Simulation summary

We ran r2SCAN on indium-vacancy-assisted migration of indium-site silicon in bixbyite indium(III) oxide (space group Ia-3) (path: the lowest for long-range travel, charge -2) (remark: a rival form or path lies close; not checked against measurements) and found that its energy barrier to migration with the cell volume changed hydrostatically by -1.5% is 1.986 eV, its energy barrier to migration with the cell volume changed hydrostatically by +1.5% is 2.323 eV, its migration energy at -2% biaxial strain in the (001) plane for the most favorable orientation is 1.813 eV, its activation energy for migration in the most favorable orientation, uniaxially stressed along [110] to -1% strain is 2.157 eV and its activation energy for migration in the most favorable orientation, uniaxially stressed along [110] to +1% strain is 2.272 eV.
When arsenic in an interstitial position in silicon-I (charge 0, spin 1/2, about Cs symmetry, nucleus: Si with 1 As at 2.27 Å and 3 Si at 2.28 to 2.37 Å, 2.27 Å from the atom with the most spin) is calculated with r²SCAN on HSE06 geometries, the local spin population from Voronoi analysis is 0.065 electrons.
When a surface Hf atom (bonded to 7 O; 1.6 Å below the adsorbate-free surface's top heavy atom) beside intact adsorbed NMe3 on hydroxylated monoclinic HfO2(-111), with 2.3 terminal OH and 2.3 bridging OH per nm² (coverage 0.76 per nm²) is calculated with PBEsol ΔSCF on r²SCAN+rVV10 geometries (remark: its lab check passed, but had no case like this; less sure for a transition metal in a compound), the Hf 4f7/2 CLS relative to the substrate component is 0.29 eV.
When the removal of one surface atom as Mo(g) on initially bare Mo(110), after adsorbing 4.8 H per nm² (0.84 nm² cell) is calculated with r²SCAN+rVV10 (remark: not checked against measurements; an upper bound), the removal energy of the most easily removed site found, with surface species providing any ligands is 7.49 eV.
When a single gas-phase pair of neutral Sc and I atoms (lowest electronic state identified) is calculated with scalar-relativistic r²SCAN, the E_HOMO at R = 0.25 Å is -4.32 eV, the E_HOMO at R = 0.3 Å is -5.38 eV, the E_HOMO at R = 0.35 Å is -4.85 eV, the E_HOMO at R = 0.4 Å is -4.79 eV, the E_HOMO at R = 0.45 Å is -4.72 eV and the E_HOMO at R = 0.5 Å is -5.17 eV.
We ran optB88-vdW//rev-vdW-DF2 on Ru(hfac)2(CO)2 adsorbed on Ru(0001) (hfac: hexafluoroacetylacetonate) (remark: the same calculation in rev-vdW-DF2 missed its lab check) and found that its energy of adsorption (negative = exothermic) is -3.48 eV and its E_form (ref. Ru(s), CH4(g), H2O(g), HF(g), H2(g)) is 18.70 eV.
We ran binary-encounter-Bethe (BEB) theory on Hartree-Fock orbitals with an ωB97M-V threshold on gaseous WCl5(OMe2) (name: pentachloro(dimethyl ether)tungsten) (remark: not checked against measurements; its ionization threshold is unsure; Hartree-Fock's electronic state may differ from DFT's) and found that its total ionisation cross section σ_ion for 10 eV electrons is 0.130 Å², its total ionisation cross section σ_ion for 12 eV electrons is 0.360 Å², its total ionisation cross section σ_ion for 15 eV electrons is 2.60 Å², its total ionisation cross section σ_ion for 20 eV electrons is 8.44 Å², its total ionisation cross section σ_ion for 30 eV electrons is 16.9 Å² and its total ionisation cross section σ_ion for 50 eV electrons is 24.1 Å².
When the reaction GaCl3(PMe3)2* + 3 H* (on O) → Ga vacancy holding 3 H + GaCl3(PMe3)2(g) at a top Ga atom (originally bonded to 3 O) on Ga2O3(010) (β phase, bare surface) (periodic surface cell, 1.37 nm² in area) is calculated with RPBE//r²SCAN+rVV10 (remark: not checked against measurements; a state may be metastable; the surface is metastable, as it has a lower form), the E_des of the etch product is -0.17 eV.
When a Si dangling bond (backed by two Si and one Ge) near the interface of HfO2/SiO2 on Si0.75Ge0.25(001) strained to Si (0.4 Å into the Si0.75Ge0.25 from interface 1, the upper (001) face of Si0.75Ge0.25 against SiO2, total charge 0, reaction: Si• + H2O → Si-OH + H) is calculated with r2SCAN (remark: one path at one site in one model; the released atom ends up bonded, not free; an end point may not be fully relaxed; the start differs between HSE06 and r2SCAN; not checked against measurements), the energy barrier from the initial state to the transition state is 0.91 eV.
We ran HSE06 on NiHg4 (space group Im-3m) (r2SCAN structure) and found that its G/A (ballistic) across (001) is 0.305 ×10¹⁵ S/m², its G/A (ballistic) across (110) is 0.325 ×10¹⁵ S/m² and its G/A (ballistic) across (111) is 0.341 ×10¹⁵ S/m².
When Ca-doped polar orthorhombic Hf0.5Zr0.5O2 (Pca2₁) with Ca on 3.12% of cation sites and charge-compensating vacancies on 1.56% of O sites ((111) film, in-plane biaxial strain -1%, a single quasi-random Zr16Hf15CaO63 configuration, best (lowest) unconstrained path found for reversing P in 32 f.u.) is calculated with HSE06 on r²SCAN+rVV10 geometries, the calculated E_g (at the transition state) is 5.23 eV.
When the Ti-O pair (Ti on Ir's site and O off-centre on a vacant Ir site) in Ir (space group Fm-3m) (108-site supercell, 1.87 Å apart, on lattice sites 2.72 Å apart, sharing 2 host neighbours, O beside 2 Ir) is calculated with RPBE on rescaled r²SCAN geometries (remark: the same calculation in r2SCAN missed its lab check on indium's pairs in Cu and Ag; may include binding to the vacancy beside O; the interaction reaches far, so further shells and periodic images may matter), the binding energy (positive for attraction) is 0.778 eV.
When the reaction CH2OH* → CHOH* + H* on Si-terminated NiSi2(111) is calculated with optB88-vdW//rev-vdW-DF2 (remark: not checked against measurements), the ΔE_rxn (species adsorbed separately) is 0.84 eV.
When the Li-Pb compound Li7Pb2 (space group P-3m1) (crystal structure from r2SCAN) is calculated with r²SCAN + Boltzmann transport with a constant relaxation time (remark: this method missed its lab check on Hall coefficients for a constant mean free path; so anisotropic that a polycrystal's value can lie far from the mean), the ordinary R_H at 295 K (H ∥ a, low-field limit, negative if electron-like) is 8.14 ×10⁻¹⁰ m³/C, the ordinary weak-field Hall coefficient at 295 K with the field along the c axis (negative for electron-like carriers) is 9.60 ×10⁻¹⁰ m³/C and the orientation-averaged normal Hall coefficient at 295 K (low field, negative for n-type conduction) is 8.63 ×10⁻¹⁰ m³/C.
We ran ωB97M-V//ωB97X-D3(BJ) on the gas-phase ion-pair formation e⁻ + SnH3Ph → SnH2Ph⁺ + H⁻ + e⁻ (remark: not checked against measurements) and found that its E_th (thermochemical, 0 K) is 9.16 eV.
When the hydrolytic cleavage of the B–F bond of [BF3–F]⁻ by aqueous acid (H3O⁺) (direct mechanism with no adduct intermediate, 3 additional explicit waters, etchant concentration 1 mol/L) is calculated with PBE0-D3(BJ)/SMD//B3LYP-D4 (remark: this method missed its lab check), the effective activation Gibbs energy at 25 °C (maximum rise above the lowest preceding minimum, reactants included) is 126.3 kJ mol⁻¹ and the log10 of the pseudo-first-order Eyring rate constant per bond in s⁻¹ at 25 °C and 1 mol/L etchant is -9.3.
When the reaction MoCl2Br(g) → MoCl2(g) + Br(g) is calculated with ωB97M-V//ωB97X-D3(BJ) (remark: not checked against measurements), the dissociation energy at 0 K is 3.23 eV.
We ran r²SCAN+rVV10 on the polar Pca2₁ phase of ZrO2 with 6.25 cat.% La and 6.25 cat.% Nb (cell and ions relaxed to zero stress, single Zr28La2Nb2O64 SQS cell) and found that its ECN of O is 3.3 and its average first-shell bond length of O is 2.143 Å.
When a metal-ferroelectric-metal stack of (001)-oriented P4mm BaTiO3 and Pt(001) electrodes at zero bias (17 cation planes with BaO outermost, ε_biaxial = -2%, Pt in the fcc structure strained to the film's in-plane cell, sharp-interface monodomain model) is calculated with r²SCAN+rVV10 (remark: not checked against measurements), the polarization perpendicular to the film for the geometry of its central layers, taken at zero electric field is 48.1 μC/cm2, the electric displacement D at the film center is 48.7 μC/cm2, the through-thickness strain in the middle of the film relative to bulk strained to the same in-plane lattice is 0.4 % and the avg. out-of-plane polar cation–anion offset (bulk) is 0.20 Å.
When an oxygen vacancy in sinoite (disilicon dinitride oxide) (net spin moment: 1 μB for charge -1, 0 μB for charge -2) is calculated with HISS (remark: a lower electronic state was found; such values missed their lab check), the vertical photoionization energy for electron emission from charge state -2 is 2.27 eV and the classical (Franck-Condon) emission energy for radiative hole capture at charge -2 is 5.16 eV.
We ran ωB97M-V/C-PCM//B3LYP-D4 on the cleavage of the Si–Ge bond by aqueous HF2⁻ in the Si(GeH3)F2-GeH3 cluster model of SiGe (3 extra explicit H2O, [etchant] = 1 M, associative alternative to the lowest pathway found) (remark: this method missed its lab check; ωB97M-V's barriers for Ge and SiGe are far above those from measured etch rates) and found that its effective activation Gibbs energy at 25 °C (maximum rise above the lowest preceding minimum, reactants included) is 33.8 kJ mol⁻¹.
We ran ωB97X-D3(BJ) on gaseous MnO(OH)2⁻ (quintet, anion of: dihydroxooxomanganese) and found that its q_Hirshfeld(Mn) is 0.33 e, its Hirshfeld charge q of the O atom bonded only to the central Mn is -0.59 e, its lowest net charge (Hirshfeld) on an individual hydroxido ligand is -0.39 e, its max q_Hirshfeld(OH ligand) is -0.34 e, its Mn Hirshfeld spin population is 3.75 and its Hirshfeld spin population on the terminal O atom bonded to the central Mn is 0.07.
We ran RPBE on a 4-atom Al cluster on bare ZrN(100) (lowest form found, unreacted with the surface) (remark: the same calculation in r2SCAN+rVV10 missed its lab check) and found that its −E_form per atom of the adsorbed cluster, relative to isolated adatoms (positive = stable) is 0.32 eV, its energy required to detach a single atom from the cluster onto the bare surface as an isolated adatom is 0.56 eV, its energy per metal atom referenced to the bulk phase of the metal is 0.15 eV, its E_b = (E_slab + n E_atom − E_cluster/slab)/n is 3.01 eV and its dissociation energy into adsorbed 2-atom and 2-atom clusters is 0.28 eV.
When digenite (Cu9S5) (crystal structure from r2SCAN) is calculated with r2SCAN, the mean Fermi velocity v_F is 3.00 ×10⁵ m/s.
We ran ωB97M-V//ωB97X-D3(BJ) on Cl⁺ loss from the rearranged gas-phase Ta(GeH3)Cl4⁺ ion to give Ta(GeH3)Cl3 (remark: not checked against measurements) and found that its dissociation energy D_0 is 8.79 eV.
When P at the coincidence interface of Rh(111) with Si-terminated 3C-SiC(111) (one solute atom per 0.75 nm², matched at 4:3 surface cells, rotated by 30°, SiC strained by 0.7% and 0.7%) is calculated with PBEsol (remark: the same calculation in r2SCAN missed its lab check; an idealized interface, with no sites tried inside the SiC; the conductor would break within itself first), the free-surface minus interface segregation energy per solute atom (Rice-Wang, negative = embrittling), with the solute on the Rh fracture surface is -1.25 eV.
When near-interfacial V_O in an amorphous HfO2/InGaZn4O7 bilayer, both layers amorphous (0.9 Å into the amorphous InGaZn4O7 from interface 2, total charge +2, reaction: H in the O vacancy + H on a nearby anion → the vacancy + H2) is calculated with r2SCAN (remark: one path at one site in one model; the H2 is bound to the site; an end point may not be fully relaxed; the end is hardly a minimum; more than one step, with one saddle converged; not checked against measurements), the reverse reaction barrier is 0.03 eV.
We ran scalar-relativistic r²SCAN on an isolated pair of neutral Ar and Xe atoms (lowest electronic state found, classical scattering by the repulsive part of the potential, Xe striking Ar at rest, by laboratory energy) (remark: this method missed its lab check on noble gases' repulsion below 80 eV) and found that its S_n at 429 eV is 805 eV Å², its S_n at 1286 eV is 1380 eV Å², its S_n at 4287 eV is 2220 eV Å² and its S_n at 12860 eV is 3210 eV Å².
When oxygen vacancy in amorphous Ga–Zn–O (Ga:Zn = 1:2) (156-atom supercell, sample 3) is calculated with HSE06 (relaxed in HSE06) + transition-state theory with r²SCAN prefactors (remark: a learned potential made the glass; not checked against measurements; corrected for the glass's own relaxation), the E_a of defect diffusion in charge state +2, 100–400 °C is 1.26 eV and the log₁₀(D₀ / cm² s⁻¹) for charge state +2, 100–400 °C is -1.2.
When SiClN(C(CH3)(NCH3))(CH3) on NiSi(111) with mixed Ni–Si termination is calculated with rev-vdW-DF2 (remark: some starts fell apart, so it may be short-lived), the Si–Cl bond length in the adsorbate is 2.11 Å.
We ran HSE06 on the phosphorus–oxygen complex (P_Si–O_i) in β-silicon nitride (charge 0, spin 1/2, about Cs symmetry, nucleus: Si with 4 N at 1.73 to 1.74 Å, 3.35 Å from the atom with the most spin, mean of 2 alike) (remark: the isotropic part lacks core polarization) and found that its smallest-magnitude principal value of the ²⁹Si hyperfine tensor is 1.26 MHz, its ²⁹Si principal hyperfine coupling constant (intermediate in magnitude) is 2.99 MHz and its silicon-29 hyperfine interaction along the principal axis of strongest coupling is 3.11 MHz.
When a free-standing (101) film of 3 cation layers cut from tetragonal (P42/nmc) Hf0.5Zr0.5O2 (indexed on a 3.6 × 3.6 × 5.2 Å cell, Hf and Zr in alternate planes, with 4 H2O taken up on each face per 45 Å² cell) is calculated with r²SCAN on r²SCAN+rVV10 geometries (remark: not checked against measurements; it may have no barrier to the lower form; sensitive to the arrangement of H; only metastable), the absolute difference in E_vac between the top and bottom surfaces is 0.03 eV.